Calculations on the solute Co on the (111) surface of cubic Rh (space group No. 225) (substitutional Co in the topmost Rh layer midway between close-packed steps (type B, triangular microfacet), Co–Co spacing 8.0 Å in the step direction, unreconstructed vicinal (332) with 12.3 Å terraces) with LDA on rescaled PBEsol geometries yield a magnetic moment of Co of 1.5 μB. Calculations on the solute Co on the (111) surface of cubic Ir (space group No. 225) (substitutional Co in the topmost Ir layer midway between close-packed steps (type B, triangular microfacet), Co–Co spacing 8.1 Å in the step direction, unreconstructed vicinal (332) with 12.5 Å terraces) with r2SCAN+rVV10 on rescaled PBEsol geometries yield a magnetic moment of Co of 2.0 μB. Calculations on vacancy-assisted Co migration in cubic zirconium carbide ZrC (space group No. 225) (substitutional on the C site, paired with V_C) with RPBE on r2SCAN geometries yield a magnetic moment of Co (at the transition state) of 0 μB.